First-principles data

crystal & space group & system & method & result \\
\hline
As$_2$O$_{12}$STaY & No. 9 & - & HSE & calculated band gap 5.18 eV \\
Y2Hf2N3 & R-3m & - & r²SCAN & average surface energy of the equilibrium crystal shape 1.339 J/m^2; Wulff area fraction of the main facet family 97 %; flatness of the crystal's equilibrium form 1; Wulff shape elongation 1.12; Wadell sphericity of the Wulff polyhedron 0.81; formation energy at a particle size of 5 nm -1.490 eV per atom \\
N$_3$Sr$_2$Ta & No. 15 & - & G0W0 with spin-orbit coupling & calculated band gap 3.79 eV \\
Cu$_7$F$_{48}$RbSb$_8$ & No. 225 & no spin & r²SCAN & mass density 3.59 g/cm^3; cohesive energy 3.63 eV per atom; total density of states (TDOS) at E$_F$ 0.095 per eV per atom \\
Cs16KCu15Se16 & C2/m & - & HSEsol & calculated band gap including spin-orbit coupling 2.47 eV; mass density 4.53 g/cm^3; decomposition energy ΔE$_d$ (compound minus competing phases) 58 meV atom⁻¹ \\
TiNiIr2 & P4/mmm & neutral Ti vacancy & r2SCAN with the RPA's correction & RPA-corrected titanium vacancy formation energy 4.79 eV \\
Se$_3$Y$_4$ & No. 65 & - & r²SCAN & total magnetic moment per atom 0.00 μB per atom \\
LaRuSi$_3$ & No. 107 & - & GGA-PBEsol & total magnetic moment per atom 0.00 μB per atom \\
ordered GaSb$_{0.25}$As$_{0.75}$ & No. 215 & Fe interstitial (Fe$_{\mathrm{i}}$) & the study of a defect (r2SCAN+rVV10, against HSE06's band edges) & E$_{form}$ (mid-gap Fermi level, growth conditions favoring the defect) 2.18 eV; formation energy of the interstitial with the Fermi level at midgap, referenced to the pure element 2.13 eV \\
La$_7$O$_{48}$Sb$_8$Ti$_8$V & No. 149 & - & r2SCANh & formation enthalpy -2.79 eV per atom \\
Chevrel-phase Mo$_3$Se$_4$ (10-11) surface & - & - & r²SCAN & work function Φ 5.30 eV \\
CdCsLuTe$_3$ & No. 63 & - & HSEsol & calculated band gap 2.11 eV \\